Computed values

Within r2SCAN meta-GGA, Ba2Zn4Sn3Ge (P-4m2) is found to have a formation energy of -0.44 eV/atom.
Tl₂NpF₆ (Cmcm, No. 63) was studied in r2SCAN+U, where its formation energy equals -3.09 eV/atom.
K₃NaPa₂Te₆ (C2/m, No. 12) was studied in r2SCAN+rVV10, where its formation energy equals -1.25 eV/atom.
Mg₂AsH (P2₁/m, No. 11) was studied in r2SCAN meta-GGA, where its formation energy equals -0.53 eV/atom.
Rb₃PdBr₆ (P2₁/c, No. 14) was studied in r2SCAN+rVV10, where its formation energy equals -1.31 eV/atom.
Ta₅Ge₃ (I4/mcm, No. 140) was studied in r2SCAN meta-GGA, where its formation energy equals -0.42 eV/atom.
Within r2SCAN+rVV10, C₁₀H₆N₂O₄ (P1̄, No. 2) is found to have a formation energy of -0.06 eV/atom.
Within r2SCAN+rVV10, C₁₆H₁₆N₂O₅S (P1̄, No. 2) is found to have a formation energy of -0.27 eV/atom.
Within r2SCAN meta-GGA, K₂CeCuF₈ (P1̄, No. 2) is found to have a formation energy of -3.14 eV/atom.
Ca₂MgScS₄ (P2/m, No. 10) was studied in r2SCAN meta-GGA, where its formation energy equals -2.12 eV/atom.
Sr₂Ag₃Zn₄In (P4̄m2, No. 115) was studied in r2SCAN meta-GGA, where its formation energy equals -0.24 eV/atom.
Within r2SCAN meta-GGA, Mn2Co3IrAl2 (P-4m2) is found to have a formation energy of -0.47 eV/atom.
Tl₂ZnGeSe₄ (I4̄2m, No. 121) was studied in r2SCAN+rVV10, where its formation energy equals -0.54 eV/atom.
Within r2SCAN meta-GGA, Sr₆NiPd (P3̄1c, No. 163) is found to have a formation energy of -0.15 eV/atom.
Within r2SCAN meta-GGA, Zr₅Sn₃B (P6₃/mcm, No. 193) is found to have a formation energy of -0.74 eV/atom.
Within r2SCAN+rVV10, Cd₃PI₂Br (Pm, No. 6) is found to have a formation energy of -0.56 eV/atom.
Within r2SCAN+rVV10, C₇H₄Cl₂O (P2₁/c, No. 14) is found to have a formation energy of -0.14 eV/atom.
Within r2SCAN meta-GGA, Mg₄Pd₂CuAg (R3̄m, No. 166) is found to have a formation energy of -0.42 eV/atom.
Within r2SCAN meta-GGA, Pr₂Pt₃Si₅ (Ibam, No. 72) is found to have a formation energy of -1.04 eV/atom.
BaPt₂SbAs (P2₁/m, No. 11) was studied in r2SCAN meta-GGA, where its formation energy equals -0.91 eV/atom.
Ta₄AlB (P4/mcc, No. 124) was studied in r2SCAN meta-GGA, where its formation energy equals -0.45 eV/atom.
Within r2SCAN+rVV10, BaPb₃S₄ (Cmmm, No. 65) is found to have a formation energy of -1.10 eV/atom.
Within r2SCAN+rVV10, Li₂Ga₂Te₃Se (C2, No. 5) is found to have a formation energy of -0.79 eV/atom.
Sr2Au4Ga3Al (P-4m2) was studied in r2SCAN meta-GGA, where its formation energy equals -0.66 eV/atom.